| Compound | Symmetry | Case | Functional | Remark | Substitution energy [eV] |
|---|---|---|---|---|---|
| ordered Sc0.25In0.25Al0.5N | #12 | Pb substituting for Al, 1 of 8 replaced | MACE-MPA-0 (machine-learned potential) | - | 5.9 |
| Ga6AlAs4Sb3 | Cm | Si substituting for Sb (site 3 of 3), 1 in 9 | DFT (PBEsol) | - | 0.5 |
| Mg7Sc | Fm-3m | Y substituting for Sc, 1 in 8 | DFT (PBEsol) | - | 0.0 |
| beta-MoB2 | R-3m | Ga substituting for Mo, 1 in 8 | DFT (LDA) | doubtful: it includes the strain energy of another functional's geometry | 3.4 |
| Mg2SiTe4 | #121 | Ga substituting for Si, 1 of 8 replaced | r²SCAN+D3(BJ)-ATM | - | 0.2 |
| Y6P3TeSe2 | #2 | As substituting for P (site 2 of 2), 1 of 9 replaced | r²SCAN+SOC | doubtful: it includes the strain energy of another functional's geometry | 0.2 |
| BaTeSe2 | #99 | K substituting for Ba, 1 of 8 replaced | MACE-MPA-0 (machine-learned potential) | - | 1.8 |
| ZnAl2GeN4 | #121 | Bi substituting for Zn, 1 of 5 replaced | MACE-MPA-0 (machine-learned potential) | - | 3.5 |
| Zr3TiSb2As2 | P3m1 | Hf substituting for Zr (site 2 of 3), 1 in 12 | MS-PBEl | - | 0.4 |
| In3Ga3SSe5 | - | Pb substituting for Ga (next to 1 In, 2 S and 1 Se) in a sheet, 1 of 9 replaced | BEEF-vdW | doubtful: it includes the strain energy of another functional's geometry | 1.2 |
| PdAl4Si | #166 | Ge substituting for Al (4-fold site), 1 of 16 replaced | N12 | doubtful | 0.2 |
| IrSn2 | Fm-3m | Ti substituting for Sn, 1 in 16 | TPSS | doubtful: it includes the strain energy of another functional's geometry | -1.0 |
| Pb4Sn3S6Se | Cm | Cd substituting for Pb (site 1 of 4), 1 in 12 | optB88-vdW | - | 0.3 |
| Ba3Zn4Ga2 | #12 | Al substituting for Zn (next to 2 Ga and 1 Zn), 1 of 12 replaced | SG4 | doubtful: it includes the strain energy of another functional's geometry | 0.0 |
| In4Ga3As3Sb4 | #1 | P substituting for As (next to 4 In), 1 of 6 replaced | hybrid DFT (HSE06) | doubtful: it includes the strain energy of another functional's geometry | 0.1 |
| Rh2O3 | #60 | S substituting for O (site 1 of 2), 1 of 24 replaced | hybrid DFT (HSE06) | - | 1.9 |